First-principles data

Within HSE06 ΔSCF on r²SCAN geometries, a Ga atom (with a share of the trapped electrons; neighbours O at 1.87, 1.90 and 1.91 Å; nearest metal Ga at 2.49 Å; 4.19 Å from the defect) at interstitial H (charge -1; as a hydroxyl; nearest metals Zn at 2.3 Å, Ga at 2.4 Å, Ga at 2.4 Å, In at 2.8 Å and In at 3.2 Å) in In-Ga-Zn oxide (amorphous, 1:3:2 metal atomic ratio) (remark: not checked against measurements; a learned potential made the glass; metals trap two of the electrons, and in HSE06 such forms are almost never as stable as charge +1; includes a lasting rearrangement of the glass; without the cell's charged background, about 0.2 eV higher per unit of positive charge) is found to have a core-electron binding energy shift ΔCEBE of Ga 2p from the Ga mean in the defect-free film of -0.34 eV.